First-principles data

formula & case & functional & remark & result \\
\hline
hydroxylated monoclinic HfO$_2$(-111) with 2.3 singly coordinated (terminal) OH, 2.3 bridging OH and 2.3 H$_2$O per nm² & reaction O-H* + AlMe2(OiPr) → O-AlMe(OiPr)* + CH4 (first ligand exchange), lateral cell area of 1.31 nm² & rev-vdW-DF2//r2SCAN+rVV10 & r2SCAN+rVV10 missed its lab check on barriers & transition-state energy relative to the separated reactants -1.47 eV; reverse reaction barrier relative to the adsorbed product state 2.33 eV \\
amorphous SiO$_2$ surface with 4.1 OH groups per nm² & band of the O-H stretch of OH bonded to Hf (the higher in wavenumber of 2 such; one mode per cell) at the reacting site before the step O-H* + O-Hf(OH)3* → (O)2Hf(OH)2* + H2O (earlier: HfCl4 binds at O-H and loses Cl as HCl, then H2O replaces the grafted group's Cl with OH, releasing HCl (three times)), A$_{cell}$ = 1.5 nm² & rev-vdW-DF2 & one small patch, and a learned potential made the glass & average length of the stretching bonds 0.963 Å \\